We ran MACE-MPA-0+D3(BJ) (machine-learned potential) on monoclinic Rb$_{2}$Cs$_{2}$TeSe in C2/c (Imm2 ordering) and found that its energy relative to the Imma order is 0.003 meV/atom.